{"compound": "freestanding (110)-oriented rutile GeO2 (P42/mnm) film 6 cation layers thick", "system": "2×1 cell, bare, doped with 2 Sc for Ge and 1 O vacancy per 36 Å² cell, dopants in the outermost cation layer", "method": "r2SCAN on r2SCAN+rVV10 geometries", "remark": "the same calculation in r2SCAN+rVV10 missed its lab check", "segregation energy from the film center, negative if favorable [eV per Sc]": -1.356}
{"compound": "freestanding (-111)-oriented monoclinic ZrO2 (P21/c) thin film with a thickness of 6 cation layers", "system": "bare, doped with 2 Sc for Zr and 1 O vacancy per 44 Å² cell, dopants in the outermost cation layer", "method": "PBEsol on r2SCAN+rVV10 geometries", "remark": "the same calculation in r2SCAN+rVV10 missed its lab check", "segregation energy from the film center, negative if favorable [eV per Sc]": -0.571}
{"compound": "substrate-free film of 7 cation layers cut parallel to (0001) from a wurtzite-type AlN crystal (P63mc)", "system": "2×2 cell, with 3 × (OH⁻ added on the positive face and H⁺ added on the negative face), doped with 1 Sc for Al per 33 Å² cell, dopants in the outermost cation layer at the polarization's positive face", "method": "LDA on r2SCAN+rVV10 geometries", "remark": "the same calculation in r2SCAN+rVV10 missed its lab check; includes a lasting rearrangement of the host", "segregation energy from the film center, negative if favorable [eV per Sc]": -1.630}